Simulation summary

Task: estimate the HSE06 result for Mg at the Zn position in ZnTe (F-43m, no. 216) (neutral).
Answer: on-site force constant of Mg (in any direction) 5.5 eV/Å²

Q: What does RPBE on r2SCAN geometries give for one impact of a neutral 25 eV Br atom on clean Si(100) (p(2×2), buckled dimers) (incident along the normal, on a line that passes 1.79 Å from Si at the top and 0.84 Å from Si 1.4 Å below the top, slab at 0 K, at the moment of the greatest force on the projectile) (remark: not checked against measurements; one trajectory, not a mean)?
A: The potential energy (relative to the slab at rest and the projectile far away) is 2.17 eV.

Q: What does HSE06 give for a pair made of an O monovacancy and W at the Hf position in monoclinic HfO2 (P21/c, no. 14) (charge +2, spin 1, on the O site with 3 Hf at a mean 2.08 Å, about C1 symmetry, nucleus: Hf with 7 O at 2.04 to 2.23 Å, 3.37 Å from the atom with the most spin)?
A: The net spin on the atom (in its Voronoi cell) is 0.007 electrons, the net s spin on the atom (in its PAW sphere) is 0.001 electrons and the net d spin on the atom (in its PAW sphere) is 0.006 electrons.

Task: estimate the r2SCAN+rVV10 result for the polar Pca2₁ phase of HfO2 with 3.12 cat.% Be and compensating vacancies on 1.56% of O sites ((111) film at -2% biaxial strain, one quasi-random Hf31BeO63 cell, uniform polarization reversal through the tetragonal structure) (remark: not checked against measurements; the tetragonal structure is distorted).
Answer: switching barrier 53.3 meV per formula unit, energy of the reversed state relative to the start, with the dopants left in place -1.5 meV per formula unit, spontaneous polarization (half the charge switched along c) 53.9 μC/cm² and spontaneous polarization (normal to the film) 32.2 μC/cm²

Task: estimate the r2SCAN molecular dynamics result for the nitrogen recoil atom in BN (F-43m, no. 216) (bonded to 4 B, 184-atom cell at 0 K, kicked along [0.75 0.4 1], 54° from pointing at a bonded neighbour, on a line that passes 0.9 Å from the N atom 2.4 Å ahead, one trajectory after a recoil of 32.6 eV).
Answer: time of the highest potential energy 31.6 fs, distance of the struck atom from its site (at the highest potential energy) 2.77 Å, closest B-B approach in the cell 2.10 Å, closest B-N approach in the cell 1.17 Å and closest N-N approach in the cell 1.23 Å

Task: estimate the LDA on r2SCAN+rVV10 geometries result for a t-ZrO2 (101) slab in vacuum (P42/nmc, 6 cation layers) (indexed on a 3.6 × 3.6 × 5.2 Å cell, with 2 H2O taken up on each face, doped with 2 La for Zr and 1 O vacancy per 45 Å² cell, dopants in the middle layers) (remark: not checked against measurements).
Answer: solution energy (taking up hexagonal La2O3 and giving off monoclinic ZrO2) 0.014 eV per La

Q: What does r2SCAN+rVV10 give for a tetragonal P4mm PbZr0.5Ti0.5O3(001) slab between two Ir-terminated IrAl(001) contacts held at the same potential (17 cation planes thick, ending in PbO, ordered alloy, CsCl-type IrAl strained to fit the film, abrupt single-domain model, planes counted from the interface that the polarization points away from) (remark: not checked against measurements; the electrode is strained by up to 5.7%)?
A: The density of states at the Fermi level in cation plane 7 is 3e-05 per eV per cation, the density of states at the Fermi level in cation plane 8 is 1e-06 per eV per cation, the density of states at the Fermi level in cation plane 9 is 2.5e-06 per eV per cation, the density of states at the Fermi level in cation plane 10 is 1.4e-06 per eV per cation, the density of states at the Fermi level in cation plane 11 is 9.2e-07 per eV per cation and the density of states at the Fermi level in cation plane 12 is 2.5e-05 per eV per cation.

Q: What does transition-state theory on ωB97M-V//r2SCAN+rVV10 give for the reaction OH* + H* → O* + H2(g) (elimination from an adsorbed fragment; the group's H leaves with the other site's H, and its O atom bonds to that site) at two neighbouring top atoms (Al-OH and Al-H) on H-terminated AlN(0001) apart from the reaction site (H on three top atoms in four, 1.00 nm² cell) (remark: not checked against measurements; the surface rearranged as it relaxed)?
A: The log10 of the rate constant of crossing the barrier in s⁻¹ (from the start of the path, 1100 °C) is 9.7, the log10 of the rate constant of crossing the barrier in s⁻¹ (from the start of the path, 1350 °C) is 10.2 and the log10 of the rate constant of crossing the barrier in s⁻¹ (from the start of the path, 1600 °C) is 10.6.

Task: estimate the r2SCAN+rVV10//rev-vdW-DF2 result for the reaction Ru(PhEt)(chd)* → Ru(chd)* + PhEt* on Ru(10-15) precovered with 5.9 NH per nm² (1.69 nm² cell, PhEt: ethylbenzene, chd: 1,3-cyclohexadiene) (remark: the same calculation in rev-vdW-DF2 missed its lab check on clean surfaces' barriers; the layer rearranges into a higher form than its reference, and a lower one may exist; the search may have missed a lower arrangement of the layer; the clean surface's value is doubtful).
Answer: energy of the transition state less that on the clean surface, both relative to the gas 3.11 eV

Q: What does r2SCAN give for an O atom (bonded to 3 In; 3.80 Å from the defect) at interstitial H (charge +1; as a hydroxyl; nearest metals In at 2.6 Å, In at 2.7 Å, In at 2.8 Å, In at 2.9 Å and In at 3.0 Å) in amorphous In-Zn oxide (In:Zn = 5:1) (remark: such values missed their lab check; a learned potential made the glass)?
A: The quadrupole coupling C_Q of ¹⁷O is 4.67 MHz and the field-gradient asymmetry η is 0.26.

Q: What does harmonic transition-state theory on r2SCAN+rVV10//rev-vdW-DF2 give for the reaction Ru(cyclo[CCHCHCHCHCH])(chd)* → Ru(chd)* + cyclo[CCHCHCHCHCH]* on Al/Ru-terminated RuAl(110) (chd: 1,3-cyclohexadiene) (remark: the same calculation in rev-vdW-DF2 missed its lab check on barriers; an adsorbate's ring lies on the surface, and has nearly left its metal; the slab's lower magnetic state isn't used)?
A: The log10 of the forward rate constant in s⁻¹ (200 °C) is -1.5, the log10 of the forward rate constant in s⁻¹ (300 °C) is 1.0 and the log10 of the forward rate constant in s⁻¹ (400 °C) is 2.8.

Task: estimate the HSE06 result for a Ga atom (bonded to 2 O at 1.83 to 1.92 Å and 2 As at 2.46 to 2.53 Å; bonded to the added O; 0.6 Å into the In0.5Ga0.5As from the interface) at a Ga dangling bond (backed by two As and one O) with added OH (charge 0; 0.2 Å into the amorphous Al2O3 from the interface) in a stack of Al2O3 on cation-terminated In0.5Ga0.5As(001) (remark: one small model of the interface; the alloy is an ordered stand-in).
Answer: intrinsic-atomic-orbital (IAO) charge of Ga (ground state) 0.71 e